First-principles data

Crystal, Space group, Functional, D_calc [g/cm^3], ΔE vs. competing phases [meV/atom]
Fe(AsF6)2F, "Pnma, no. 62", r²SCAN+U+rVV10, 3.54, -1